| crystal | symmetry | method | effective mass of electrons [m_0] |
|---|---|---|---|
| TlAsO3 | R-3 | r2SCAN+rVV10 | 0.88 |